Simulation summary

According to SCAN+rVV10, CaTiIrAl in P4/nmm (-1% biaxial strain in the (110) plane) has an elastic strain energy of 2.700 meV/atom and a mean in-plane stress (negative in compression) of -2.383 GPa.
According to MACE-MPA-0 (machine-learned potential), TaLaSr<sub>2</sub>O<sub>6</sub> in No. 12 (-3% (001) biaxial strain) has an elastic strain energy of 14.75 meV/atom and a mean in-plane stress (negative in compression) of -5.126 GPa.
At the PET-OMAD-S (machine-learned potential) level, Ni<sub>2</sub>Ir<sub>4</sub>W<sub>5</sub>Mo in No. 8 (-1.2% (001) biaxial strain) shows an elastic strain energy of 5.016 meV/atom and a mean in-plane stress (negative in compression) of -4.770 GPa.
At the PET-OMat-S (machine-learned potential) level, Co5Al6 in Immm (+0.8% uniaxial strain along [100]) shows an elastic strain energy of 0.682 meV/atom and an applied uniaxial stress (σ > 0 for tension) of 2.170 GPa.
At the GFN1-xTB (tight binding) level, HgPb<sub>5</sub>Se<sub>6</sub> in No. 12 (ε<sub>biax</sub> = +1.5% in the (001) plane, all other strains zero) shows an elastic strain energy of 6.493 meV/atom and a mean in-plane stress (negative in compression) of 2.660 GPa.
According to r2SCAN, Pb<sub>6</sub>SSe<sub>4</sub>Te in No. 156 (ε<sub>biax</sub> = +2.4% in the (0001) plane, all other strains zero) has an elastic strain energy of 11.33 meV/atom and a mean in-plane stress (negative in compression) of 2.456 GPa.
According to MACE-MPA-0+D3(BJ) (machine-learned potential), Cd<sub>4</sub>MgS<sub>3</sub>Te<sub>2</sub> in No. 160 (+3% [0001] uniaxial strain) has an elastic strain energy of 4.469 meV/atom and an applied uniaxial stress (σ > 0 for tension) of 1.714 GPa.
At the r2SCAN level, ordered Ge<sub>0.5</sub>Si<sub>0.5</sub>O<sub>2</sub> in No. 109 (-1.5% (001) biaxial strain) shows an elastic strain energy of 5.938 meV/atom and a mean in-plane stress (negative in compression) of -7.685 GPa.
At the SevenNet-l3i5 (machine-learned potential) level, GaCuSi<sub>2</sub>O<sub>6</sub> in No. 146 (+2% (0001) biaxial strain) shows an elastic strain energy of 10.38 meV/atom and a mean in-plane stress (negative in compression) of 8.952 GPa.
According to r2SCAN, Sn<sub>2</sub>GeSeTe<sub>2</sub> in No. 156 (ε<sub>biax</sub> = -3% in the (0001) plane, all other strains zero) has an elastic strain energy of 18.35 meV/atom and a mean in-plane stress (negative in compression) of -3.410 GPa.
At the vdW-DF2 level, In<sub>8</sub>Al<sub>2</sub>P<sub>8</sub>BiSb in No. 6 (-1% (010) biaxial strain) shows an elastic strain energy of 1.425 meV/atom and a mean in-plane stress (negative in compression) of -0.779 GPa.
At the PET-MAD-S 1.6 (machine-learned potential) level, Sc4ZrNi5 in P4/mmm (+3% shear strain between [001] and [100]) shows an elastic strain energy of 1.554 meV/atom and a shear stress component of 1.082 GPa.
At the PET-MAD-S 1.6 (machine-learned potential) level, InRu<sub>2</sub>Pa in No. 225 (+1.6% (001) biaxial strain) shows an elastic strain energy of 5.702 meV/atom and a mean in-plane stress (negative in compression) of 3.176 GPa.
At the MACE-MPA-0 (machine-learned potential) level, trirutile Ta<sub>2</sub>ZnO<sub>6</sub> (ε<sub>biax</sub> = +1.5% in the (100) plane, all other strains zero) shows an elastic strain energy of 7.059 meV/atom and a mean in-plane stress (negative in compression) of 6.128 GPa.
At the MEAM (force field) level, TiPt8 in I4/mmm (-2% uniaxial strain along [110]) shows an elastic strain energy of 2.834 meV/atom and an applied uniaxial stress (σ > 0 for tension) of -2.896 GPa.
At the mBEEF level, Ba6SiGeO2 in I-42m (+1.5% uniaxial strain along [110]) shows an elastic strain energy of 0.892 meV/atom and an applied uniaxial stress (σ > 0 for tension) of 0.756 GPa.
According to rev-vdW-DF2, SbSeI in No. 62 (+2.25% (001) biaxial strain) has an elastic strain energy of 3.428 meV/atom and a mean in-plane stress (negative in compression) of 0.757 GPa.
According to r2SCAN, Pb<sub>3</sub>Ba in No. 166 (+1.5% [0001] uniaxial strain) (remark: doubtful) has an elastic strain energy of 1.247 meV/atom.
At the MACE-MPA-0+D3(BJ) (machine-learned potential) level, KSbI4 in C2/m (+1.5% biaxial strain in the (100) plane) shows an elastic strain energy of 1.185 meV/atom and a mean in-plane stress (negative in compression) of 0.271 GPa.
According to r2SCAN, In<sub>2</sub>Sc<sub>3</sub>YN<sub>6</sub> in No. 38 (-3.6% (001) biaxial strain) has an elastic strain energy of 40.51 meV/atom and a mean in-plane stress (negative in compression) of -14.43 GPa.
According to PBEsol, BiNaS<sub>2</sub> in No. 141 (+1% [110] uniaxial strain, lateral dimensions fixed) has an elastic strain energy of 0.708 meV/atom and an applied uniaxial stress (σ > 0 for tension) of 1.051 GPa.
At the rigid-ion Morse (force field) level, lithium niobate-type ZnGeO<sub>3</sub> (-2.4% (11-20) biaxial strain) shows an elastic strain energy of 16.31 meV/atom and a mean in-plane stress (negative in compression) of -11.93 GPa.
According to rVV10, C<sub>9</sub>H<sub>9</sub>NO<sub>2</sub> in No. 2 (+1.2% (001) biaxial strain) has an elastic strain energy of 0.218 meV/atom and a mean in-plane stress (negative in compression) of 0.306 GPa.
At the PBEsol level, SrO<sub>2</sub> in No. 139 (+1% [100] uniaxial strain) shows an elastic strain energy of 0.605 meV/atom and an applied uniaxial stress (σ > 0 for tension) of 1.424 GPa.